Computed values

With DFT-r2SCAN, we obtain for ZnTe (F-43m) with As on 6.25% of the Te sites (1.1×10²¹ cm⁻³) (periodic array of neutral dopants, at the undoped r2SCAN+rVV10 lattice, no spin-orbit coupling) (remark: not checked against measurements) a Fermi level below the valence band edge (undoped host with as many holes in jellium) of 0.250 eV.

Calculations on an In atom (bonded to 5 O; to 6 O without the defect; 2.45 Å from the defect) at an O vacancy (charge +2; the missing O was bonded to 2 In and 2 Zn; nearest metals Zn at 2.3 Å, Zn at 2.4 Å, In at 2.5 Å, In at 2.6 Å and Zn at 2.9 Å) in amorphous In-Zn-O with In:Zn = 1:3 with LAK on r²SCAN geometries (remark: such values missed their lab check, which had only other elements; a learned potential made the glass) yield a quadrupole coupling C_Q of ¹¹⁵In of -212 MHz.

With LAK on r²SCAN geometries, we obtain for an O atom (bonded to 1 In and 2 Ga; 3.92 Å from the defect) at an O vacancy (charge +2; the missing O was bonded to 3 Ga; nearest metals Ga at 2.2 Å, Ga at 2.6 Å, Ga at 2.9 Å, Ga at 3.1 Å and Ga at 3.1 Å) in amorphous In-Ga-O with In:Ga = 1:5 (remark: such values missed their lab check; a learned potential made the glass) a quadrupole coupling C_Q of ¹⁷O of 5.94 MHz.

With r²SCAN on r²SCAN+rVV10 geometries, we obtain for a C atom (in C4H13HfN2O; bonded to 3 H and N; one of 4 alike) of the adsorbed product of the step O-Hf(NMe2)3* + H2O → O-Hf(NMe2)2(OH)* + HNMe2 (earlier: Hf(NMe2)4 binds at O-H and loses NMe2 as HNMe2) on amorphous InGaZnO$_4$ bearing 6.9 OH groups per square nanometer (coverage 0.86 per nm²) (remark: one small patch, and a learned potential made the glass; the surface is metastable, as it has a lower form; the product may have lower forms) a Bader charge of C (ground state) of 0.39 e, a Bader charge of C (with the core hole, counting its charge) of -0.73 e, an adsorbate's gain of Bader electrons with the core hole (which overstates the charge transfer) of 0.15 and a range of the initial-state C 1s shifts over the like atoms (highest less lowest) of 0.67 eV.